{"compound": "a-InGaZnO (In:Ga:Zn = 2:3:1)", "system": "O atom (bonded to 1 In and 2 Ga; 3.11 Å from the defect) at interstitial H (charge +1; as a hydroxyl; nearest metals Ga at 2.6 Å, In at 2.6 Å, Ga at 2.7 Å, In at 2.8 Å and In at 3.0 Å)", "method": "DFT (r2SCAN)", "remark": "not checked against measurements; a learned potential made the glass; without the cell's charged background, about 0.2 eV higher per unit of positive charge; with the core hole its sign may differ", "initial-state O 1s core-level binding energy shift relative to the O average in the defect-free film [eV]": -0.04, "O 1s BE shift (initial state only, same atom, defective minus pristine) [eV]": -0.11}
{"compound": "clean (110) facet of W", "system": "reaction [C5H4N]* + HfI4 → I* + [C5H4N]HfI3* at a full inhibitor layer of pyridine (bound by pyridine → C5H4N* + ½ H2; 4.7 per nm²), less one molecule per cell,, 1.48 nm² surface unit cell, gas-phase pressure of 10 Pa", "method": "transition-state theory on optB88-vdW//r²SCAN+rVV10", "remark": "not checked against measurements; from a constrained structure, not a true saddle; the top may be a constrained point on the way into the layer; with estimated vibrations", "log10 of the net rate per site in s⁻¹ at 150 °C, ignoring competing reactions": -4.6, "log10 of the net rate per site in s⁻¹ at 250 °C, ignoring competing reactions": -5.9, "log10 of the net rate per site in s⁻¹ at 350 °C, ignoring competing reactions": -7.3}
{"compound": "OH-covered monoclinic HfO2(-111) (2.3 terminal OH nm⁻², 2.3 bridging OH nm⁻²)", "system": "band of the bend of OH bonded to Hf (one mode per cell) at the reacting site after the step (O)2HfCl2* + H2O → (O)2HfCl(OH)* + HCl (earlier: HfCl4 binds at O-H and loses Cl as HCl, then the grafted group loses Cl as HCl to another O-H), in-plane cell area of 1.3 nm²", "method": "DFT (PBEsol)", "remark": "not checked against measurements; the product may have lower forms; rough, from few k-points", "absolute IR intensity A per cell (E ∥ surface, both directions summed) [km/mol]": 100}
{"compound": "interstitial Fe inside the layer in free-standing monolayer 2H-WS2", "method": "rev-vdW-DF2", "remark": "the same atoms are lower as another defect; one charge is never the lowest in HSE06 (negative U); such values missed their lab check", "ε(+/0) − Ev [eV]": 0.63, "Ec − ε(+/0) [eV]": 1.23, "ε(+1/0) − E_vac [eV]": -5.29, "ε(0/−) − Ev [eV]": 1.08, "Ec − ε(0/−) [eV]": 0.79, "ε(0/-1) − E_vac [eV]": -4.85}
{"compound": "monoclinic zirconia", "space_group": "P2_1/c, No. 14", "system": "complex formed by a native oxygen interstitial and substitutional germanium on the zirconium site, most stable configuration of each charge state", "method": "hybrid DFT (HSE06)", "remark": "not checked against measurements", "trace of the relaxation volume tensor for q = -2, EF at the VBM [Å³]": -1.0, "trace of the relaxation volume tensor for q = -2, EF at the CBM [Å³]": 0.2, "gradient of formation energy against tensile biaxial strain, (001) plane, charge -2, p-type limit (EF at VBM) [meV/%]": 90, "strain derivative of the defect formation energy under uniaxial tension along [100], charge state -2, Fermi level at the VBM [meV/%]": 46}
{"compound": "the reaction Si(CH3)2* → SiCH3* + CH3* on Al-terminated θ-CuAl2(001)", "method": "rev-vdW-DF2", "remark": "not checked against measurements", "ΔE_rxn (species adsorbed separately) [eV]": 0.06}
{"compound": "cubic indium phosphide", "space_group": "F-43m, No. 216", "system": "complex formed by interstitial hydrogen and substitutional boron on the indium site, most stable configuration of each charge state", "method": "hybrid DFT (HSE06)", "ΔE^f (q = -1, EF = Ev, hydrostatic, ΔV/V0 = -1.5%) [meV]": -172, "ΔE^f (q = -1, EF = Ev, hydrostatic, ΔV/V0 = +1.5%) [meV]": 158, "formation energy shift for q = -1 at EF = EV under -2% in-plane biaxial strain on (001), energetically preferred orientation [meV]": -291, "formation energy shift for q = -1 at EF = EV under +2% in-plane biaxial strain on (001), energetically preferred orientation [meV]": 66, "formation enthalpy change of the defect in charge state -1 with uniaxial loading along [110] to -1% strain, preferred orientation, Fermi energy at the valence-band edge [meV]": -138, "formation enthalpy change of the defect in charge state -1 with uniaxial loading along [110] to +1% strain, preferred orientation, Fermi energy at the valence-band edge [meV]": -20}
{"compound": "BH2OH on Ru(0001)", "method": "optB88-vdW//rev-vdW-DF2", "remark": "the same calculation in rev-vdW-DF2 missed its lab check on binding energies", "free energy of adsorption with harmonic vibrational contributions at 200 °C and 10 Pa [eV]": -0.69, "free energy of adsorption with harmonic vibrational contributions at 300 °C and 10 Pa [eV]": -0.43, "free energy of adsorption with harmonic vibrational contributions at 400 °C and 10 Pa [eV]": -0.17}
{"compound": "polar orthorhombic (Pca21) HfO2 with Mg on 3.12% of the cation sites and compensating vacancies on 1.56% of the O sites", "system": "clamped to the polar phase's (001) plane at +1% biaxial strain, in its own lowest orientation, one quasi-random Hf31MgO63 cell", "method": "DFT-LDA", "remark": "not checked against measurements", "film energy relative to the polar orthorhombic phase (Pca2_1) film [meV per formula unit]": -5.6}
{"compound": "abstraction BCl3(g) + H(g) → BCl2(g) + HCl(g)", "method": "CCSD(T)//ωB97X-D3(BJ)", "298 K reaction enthalpy [kJ mol⁻¹]": 61.5}
{"compound": "rutile TiO2 codoped with 4 Ga_Ti and 4 Ta_Ti per 8 f.u.", "system": "most favorable arrangement found, cell and ions relaxed, space group P-421m, axes referred to ideal rutile, a ≤ b", "method": "r²SCAN+rVV10", "remark": "this method missed its lab check; undoped rutile TiO2 comes out much too soft", "ω_soft (E ∥ a) [cm^-1]": 105, "soft-mode frequency along the b axis [cm^-1]": 105, "ω_soft (E ∥ c) [cm^-1]": 293, "soft-mode fraction of the ionic dielectric tensor component ε_ion,aa": 0.21, "Δε_soft/ε_ion along b": 0.21, "soft-mode fraction of the ionic dielectric constant along c": 0.32}
{"compound": "(01-12) face of α-AlF3 after addition of one AlF3 formula unit", "system": "ligand transfer F* + SiCl4 → Cl* + SiFCl3, which hands Cl to the added Al atom (originally bonded to 5 F; already with 2 Cl in place of as many F), surface area of 1.92 nm² per cell", "method": "RPBE//r²SCAN+rVV10", "remark": "r2SCAN+rVV10 missed its lab check on barriers; a higher saddle may lie on the way; other bonds change too; the barrier may be largely the molecule's release from another site", "Ea,rev (from the adsorbed products) [eV]": 0.94}